rSCAN predicts that Sb$_{4}$AlNAs$_{4}$ (space group I$\bar{4}$) (ε_[110] = +1%, uniaxial) has a DOS within ~0.2 eV of E$_{F}$ of 0.075 states/eV per atom.
DFT-LDA gives BaMgAlSn$_{2}$ (space group I$\bar{4}$m2) (under +2.25% shear between [001] and [100]) (remark: without LO-TO splitting) an ω$_{max}$(Γ) of 249 cm-1.